Calculated properties

According to r2SCAN+rVV10, Ga2TiS5 (space group C2/m) has a net moment of 0.00 μB per atom.

At the r2SCAN+rVV10 level, rock-salt GeSe (space group Fm-3m) shows a net moment of 0.00 μB per atom.